| formula | symmetry | case | theory | electronic DOS in a window of about ±0.4 eV centered on the Fermi energy [states/eV per atom] |
|---|---|---|---|---|
| AlInAsSb | R3m | Ge-on-Al substitution (Ge(Al)), 1 in 7 | r2SCAN+D3(BJ) | 0.131 |